the reaction MoCl4* → MoCl3* + Cl* on Mo(111)
functional: RPBE//rev-vdW-DF2
remark: it probably has a faster way to split; the saddle is mainly another motion than the bond's breaking; further bonds break past the saddle
activation energy from the adsorbed reactant: 0.11 eV
ETS − E(gas-phase reactant): -3.69 eV

amorphous Zn2SiO4, reaction Si-O + HF → Si-F + H-O of one molecule with one Si-O bond, at one 1.64 Å bond picked for a low transition state, with the attacked Si bonded to 4 O, and the leaving O to 1 Si and 2 Zn at angles of 108° and 125° to the bond, with the molecule beside it, before it reacts
functional: r2SCAN+rVV10
remark: a learned potential made the glass; other bonds change too; the molecule is no longer intact at the start
attacked-Si Bader charge: 3.23 e
Bader charge q(O) of the leaving atom: -1.48 e
partial charge (Bader) on the molecule's F: -0.78 e
atoms-in-molecules (AIM) net charge of the transferred hydrogen: 0.70 e

baddeleyite-type HfO₂, substitutional chromium on the hafnium site
functional: DD-RSH-CAM
remark: this method missed its lab check on levels
E_ZPL (hole capture, initial charge -2): 5.08 eV
Franck–Condon relaxation energy on hole trapping by the -2 charge state: 2.28 eV
mean phonon energy of the q → q + 1 hole-capture transition with q = -2: 49 meV
lower limit on the Huang–Rhys factor for hole capture by a center of charge -2: 46.6
classical energy barrier for hole capture by multiphonon emission at charge -2: 0.86 eV
luminescence band maximum for radiative capture of a hole by the defect with charge -2: 2.81 eV

La-substituted polar orthorhombic Hf₀.₅Zr₀.₅O₂ with La on 6.25% of cation sites and 1.56% of the O sites vacant to compensate it, (111) epitaxial film, biaxial strain of +1%, alloy modelled by one Hf₁₅Zr₁₅La₂O₆₃ SQS, spatially uniform switching via a tetragonal structure
functional: GGA-PBEsol
remark: the same calculation in r2SCAN+rVV10 missed its lab check; the tetragonal structure is no minimum here, so the path may pass by others; real films switch at far lower fields
intrinsic coercive field from the maximum slope of the switching path, forward: 9.7 MV/cm
intrinsic Ec from the steepest slope of the path (backward): 6.3 MV/cm

the reaction HCl* → Cl* + H* on Si-terminated tetragonal MoSi2(112) precovered with 9.7 N per nm², 1.24 nm² cell
functional: rev-vdW-DF2
remark: this method missed its lab check on clean surfaces' barriers; the surface itself rearranges; an adsorbed state may be short-lived; only a state on top of the layer, and a chemisorbed one may have been missed; the layer has a lower arrangement that the search missed; the barrier may be too high, as the path starts above the reactants' lowest state; may include a further rebuilding of the surface
activation energy from the adsorbed reactant: 0.55 eV

ZnO on W(110)
functional: rev-vdW-DF2
remark: some starts fell apart, so it may be short-lived
minimum adsorbate–surface Zn–W distance: 2.73 Å
minimum adsorbate–surface O–W distance: 1.81 Å
d_Zn–O of the adsorbed species: 2.09 Å

gas-phase DEA reaction WOI₂ + e⁻ → WI₂ + O⁻
functional: CCSD(T)//ωB97X-D3(BJ)
remark: not checked against measurements; some of this molecule's thresholds have a large triples correction
Eth (thermochemical, 0 K): 6.29 eV

gaseous BCl3(NH3), name: amminetrichloroboron
functional: r2SCAN-D4//ωB97X-D3(BJ)
remark: not checked against measurements; the ion is at best metastable
vertical detachment energy of the anion (weakly bound fragments): 2.11 eV

SiF₂I(ads) → SiF₂(ads) + I(ads) on Si-terminated tetragonal WSi₂(112)
functional: harmonic transition-state theory on optB88-vdW//rev-vdW-DF2
remark: the same calculation in rev-vdW-DF2 missed its lab check on barriers; the saddle has no imaginary mode on a rigid slab; the surface itself rearranges
log10 of the forward rate coefficient in s⁻¹ at 200 °C: 10.6
log10 of the forward rate coefficient in s⁻¹ at 300 °C: 10.9
log10 of the forward rate coefficient in s⁻¹ at 400 °C: 11.1
log₁₀(k_−1/s⁻¹), reverse step, per site with θ = 1 for each reacting adsorbate, T = 300 °C: 8.1

gas-phase reaction OsO2 → OsO + O
functional: r2SCAN-D4//PBE0-D3(BJ)
remark: not checked against measurements; spin-orbit coupling is treated only roughly; a ground state's spin is unsure
DH_298 (bond dissociation enthalpy): 643.2 kJ/mol

Ni₂Al₃ intermetallic (space group P3̄m1), (022̄1) face, outer planes as cut: Ni/Ni/Al/Al2 at depths of 0.0/0.1/0.8/0.9 Å, axes: 4.0 × 4.0 × 4.9 Å
functional: r2SCAN+rVV10//rev-vdW-DF2
remark: not checked against measurements
γ_surf (at mid-range chemical potentials): 2.86 J m⁻²

amorphous In-Ga-Zn oxide (In:Ga:Zn = 4:1:1), O atom (bonded to 3 In at 2.06 to 2.11 Å), defect-free, quenched sample 3
functional: r²SCAN
remark: such values missed their lab check; a learned potential made the glass
C_Q(¹⁷O): 4.45 MHz
asymmetry ηQ of the quadrupole coupling tensor: 0.74

Au_Ta substitutional defect in amorphous Ta₅₀C₂₅N₂₅, site-averaged
functional: PBEsol on r2SCAN geometries
remark: not checked against measurements; a learned potential made the glass; some hops don't start from their lowest state; some hops differ from the host atom's; only 2 sites gave a value; sites were chosen for an easy hop of the host's atom
dopant–vacancy pair binding energy, adjacent Ta vacancy, positive if attractive: -0.01 eV

indium adatom on a free-standing trigonal-prismatic (2H) MoTe₂ monolayer
functional: HSE
remark: such sites, shapes and spins missed their lab check
height of indium above the surface atomic plane of the 2D layer (charge state 0): 2.38 Å
QB(In) at q = 0: 0.58 e
distance from In to the nearest Te atom, charge state q = -1: 3.10 Å
height of indium above the surface atomic plane of the 2D layer (charge state -1): 2.25 Å
QB(In) at q = -1: 0.53 e

CaPdIn (space group Pnma), r2SCAN structure, axes b < a < c
functional: GGA-PBEsol
ballistic conductance per unit area across the (111) plane: 0.521 ×10¹⁵ S/m²

gas-phase reaction Ru(C2H5)Cp(CO) + Si(OH)(NH2)3 → RuH(OSi(NH2)3)(C2H5)Cp(CO), second reactant: a molecular model of a silanol on nitride; surface modeled: silicon nitride
functional: r2SCAN-D4//ωB97X-D3(BJ)
remark: not checked against measurements; a species has a lower, rearranged form
ΔH of reaction at 298 K: 28.0 kJ/mol